DFT results

Calculations on the reaction O-H* + Ru(chd)(CO)3 → O-Ru(CO)3(chd·H)* (Ru(chd)(CO)3 = tricarbonyl(1,3-cyclohexadiene)ruthenium) at a full inhibitor layer of acetic acid (bound by AcOH + OH* → C2H3O2* + H2O; 0.7 per nm²) on methylated amorphous SiO2 (a model of SiOCH), with 2.8 Si-CH3 and 1.4 OH per nm² (1.45 nm² cell, gas at 10 Pa) with transition-state theory on r2SCAN+rVV10 (remark: not checked against measurements; a higher saddle may lie on the way; an unconfirmed saddle; one patch of a glass that a learned potential made; the slab may have a lower form; with estimated vibrations) yield a log10 of the frequency factor for reaction of the adsorbed molecule in s⁻¹ at 250 °C of 11.5 and a log10 of the rate constant from the adsorbed state in s⁻¹ at 250 °C of -15.4.

With transition-state theory on r2SCAN+rVV10, we obtain for the reaction pyrrole → C4H4N* + H* (by C-H scission, with the H going to the surface's N) on bare TiN(100) (1.16 nm² cell, gas at 10 Pa) (remark: this method missed its lab check on sticking probabilities; its electronic state is in doubt; with estimated vibrations) a log10 of the frequency factor for reaction of the adsorbed molecule in s⁻¹ at 250 °C of 12.5 and a log10 of the rate constant from the adsorbed state in s⁻¹ at 250 °C of 1.7.

With transition-state theory on r2SCAN+rVV10, we obtain for the reaction AcOH → C2H3O2* + H* (by C-H scission; AcOH = acetic acid) on bare Ru(0001) (1.01 nm² cell, gas at 10 Pa) (remark: this method missed its lab check on sticking probabilities) a log10 of the frequency factor for reaction of the adsorbed molecule in s⁻¹ at 250 °C of 11.2 and a log10 of the rate constant from the adsorbed state in s⁻¹ at 250 °C of 8.8.

Calculations on the reaction [C6H4N3]H* + HfCl4 → [C6H4N3]HfCl3* + HCl at a full inhibitor layer of benzotriazole (bound by benzotriazole → C6H5N3*; 2.0 per nm²) on clean tungsten (110) surface (1.48 nm² cell, gas at 10 Pa) with transition-state theory on r2SCAN+rVV10 (remark: not checked against measurements; an unconfirmed saddle; with estimated vibrations) yield a log10 of the frequency factor for reaction of the adsorbed molecule in s⁻¹ at 250 °C of 13.1 and a log10 of the rate constant from the adsorbed state in s⁻¹ at 250 °C of -1.5.

Calculations on the reaction MoO2Cl2 → MoO2Cl2* (between the inhibitors) at a full inhibitor layer of pivalic acid (bound by tBuCOOH → C5H9O* + O* + ½ H2; 2.6 per nm²) on clean molybdenum (110) surface (1.54 nm² cell, gas at 10 Pa) with transition-state theory on r2SCAN+rVV10 (remark: not checked against measurements; from a constrained structure, not a true saddle; the inhibitors move aside, over an unknown barrier; the top may be a constrained point on the way into the layer; with estimated vibrations) yield a log10 of the frequency factor for reaction of the adsorbed molecule in s⁻¹ at 400 °C of 12.2 and a log10 of the rate constant from the adsorbed state in s⁻¹ at 400 °C of 9.6.

With transition-state theory on r2SCAN+rVV10, we obtain for the reaction O-[C4H12NSi]* + MoCp2H2 → O-MoH(C5H5)2* + [C4H12NSi]H (MoCp2H2 = bis(cyclopentadienyl)dihydridomolybdenum) at a full inhibitor layer of bis(dimethylamino)dimethylsilane (bound by SiMe2(NMe2)2 + H* → SiC4H12N* + C2H7N; 1.8 per nm²), less one molecule per cell, on amorphous Al₂O₃ with 7.2 OH per 100 Å² of surface (1.11 nm² cell, gas at 10 Pa) (remark: not checked against measurements; from a constrained structure, not a true saddle; one patch of a glass that a learned potential made; the slab has a lower form; with estimated vibrations) a log10 of the frequency factor for reaction of the adsorbed molecule in s⁻¹ at 250 °C of 11.5 and a log10 of the rate constant from the adsorbed state in s⁻¹ at 250 °C of -18.6.

Calculations on the reaction [C2H2N3]* + MoO2Cl2 → Cl* + [C2H2N3]MoO2Cl at a full inhibitor layer of 1,2,4-triazole (bound by triazole + NH2* → C2H2N3* + NH3; 3.4 per nm²) on amorphous Si₃N₄ surface with 4.3 NH₂ nm⁻² and 4.3 NH nm⁻² (1.16 nm² cell, gas at 10 Pa) with transition-state theory on r2SCAN+rVV10 (remark: not checked against measurements; an unconfirmed saddle; its edge-sharing tetrahedra may be unusually reactive; one patch of a glass that a learned potential made; the slab has a lower form; with estimated vibrations) yield a log10 of the frequency factor for reaction of the adsorbed molecule in s⁻¹ at 400 °C of 13.2 and a log10 of the rate constant from the adsorbed state in s⁻¹ at 400 °C of -1.0.